First-principles data

| formula | case | theory | remark | result |
|---|---|---|---|---|
| polar orthorhombic (Pca21) HfO2 with Al on 6.25% of the cation sites and W on 3.12% of the cation sites | stress-free, one quasi-random Hf29Al2WO64 cell, uniform polarization reversal with oxygen crossing the cation planes, through Pbcm | r²SCAN+rVV10 | - | average volume per cation in the transition-state structure 31.93 Å^3; calculated bandgap energy (at the transition state) 3.01 eV |
| H3O⁺-mediated Si–O bond hydrolysis in Si(OH)F2–OSi(OH)3 (SiO2 cluster model) in aqueous solution | 3 additional explicit water molecules, 1 M etchant, associative mechanism | r²SCAN-D4/SMD//B3LYP-D4 | this method missed its lab check; in ωB97M-V/SMD it lies below a neighboring minimum, so is no barrier from that side; probably too high, as the hydronium must stay beside the bond | free energy of the third activated complex (H transfer) relative to the sum of the individual reactant free energies at 25 °C 62.4 kJ/mol |